r2SCAN ΔSCF on r2SCAN+rVV10 geometries predicts that a surface Ru atom (bonded to 6 Al and 4 Ru, and to C of the adsorbate; 0.1 Å above the adsorbate-free surface's top heavy atom) beside reacted COS (split into CO (on Ru) and S (on Al and Ru)) on bare (110) face of RuAl (θ = 1.00 nm⁻²) (remark: its lab check passed, but had no case like this; other products may be lower) has an EB(Ru 3d5/2) − EB(substrate Ru 3d5/2) of 0.61 eV, an initial-state part of BE(Ru 3d5/2) − BE(substrate Ru 3d5/2) of 0.46 eV and a final-state term of ΔEB(Ru 3d5/2) relative to the substrate peak of 0.15 eV.